DFT-r2SCAN gives the (103) surface of TlCu6S4 (I4/mmm) (ending in S over Cu) a WF of 4.96 eV.
DFT-r2SCAN predicts that the (110) surface of Ba11In6O3 (I4/mcm) (ending in half a plane of Ba over Ba4In4) has a WF of 2.46 eV.
DFT-r2SCAN predicts that Er2RuIn(100) (P4/mmm) (half a layer of Er termination above RuIn) has a WF of 2.83 eV.
DFT-r2SCAN gives Tm6Ni2Ga(100) (Immm) (Tm termination above Tm and Tm2Ni2Ga) a WF of 2.93 eV.
DFT-r2SCAN gives YPt2B2C(001) (I4/mmm) (half a layer of Pt termination above B) a WF of 4.41 eV.
DFT-r2SCAN predicts that Sc6Ru5Si(001) (Cmmm) (3 Sc termination above 3 Ru) has a WF of 2.92 eV.
DFT-r2SCAN predicts that Ni5Pt3(001) (Cmmm) (Ni2Pt2 termination above Ni3Pt) has a WF of 5.28 eV.
DFT-r2SCAN gives AuCu3-type LaPd3(110) (2 Pd termination above LaPd) a WF of 4.15 eV.
DFT-r2SCAN gives the (101) surface of CaLaIr2Ga (Imm2) (ending in La over 2 Ir) a WF of 1.98 eV.
DFT-r2SCAN predicts that the (101) surface of tetragonal Mn3Ge (I4/mmm) (ending in Mn over Ge) has a WF of 3.26 eV.
DFT-r2SCAN gives hexagonal WC(10-10) (P-6m2) (W termination above C) a WF of 5.35 eV. Experimentally, WC (P-6m2) has a work function of 4.3 eV.
DFT-r2SCAN predicts that GdP5(10-1) (P2_1/m) (2 P termination above GdP2) has a WF of 4.89 eV.
DFT-r2SCAN gives LiIrSn4(101) (I4/mcm) (half a layer of Li termination above Sn) a WF of 3.77 eV.
DFT-r2SCAN gives the (100) surface of TmRhGe (Pnma) (ending in Rh over Ge) a WF of 4.85 eV.
DFT-r2SCAN gives HfMoP(10-10) (P-62m) (Hf termination above P) a WF of 3.89 eV.
DFT-r2SCAN predicts that the (001) surface of La2Au4GeSi3 (P-4m2) (ending in Au over GeSi) has a WF of 4.68 eV.
DFT-r2SCAN predicts that the (10-10) surface of LuCuSi (P63/mmc) (ending in CuSi over CuSi) has a WF of 4.75 eV.
DFT-r2SCAN gives ScZn12(101) (I4/mmm) (Zn termination above 4 Zn) a WF of 4.44 eV.
r2SCAN+rVV10 gives the (103) surface of CuIn2AsSe2 (I-4m2) (ending in Se over As, Se and CuIn2) a WF of 6.16 eV.
DFT-r2SCAN predicts that RuNbO4(101) (I4_1md) (half a layer of Ru termination above O) has a WF of 4.63 eV.
DFT-r2SCAN predicts that the (10-11) surface of D019 Co3Pt (P63/mmc) (ending in 2 Co over CoPt) has a WF of 4.48 eV.
DFT-r2SCAN predicts that the (110) surface of Sc2Pt2In (P4/mbm) (ending in 2 In over Sc) has a WF of 4.31 eV.
DFT-r2SCAN predicts that Fe15Ge(110) (Cmmm) (4 Fe termination above 4 Fe and 4 Fe) has a WF of 4.05 eV.
DFT-r2SCAN gives Gd2CCl(0001) (R-3m) (Gd termination above C) a WF of 3.58 eV.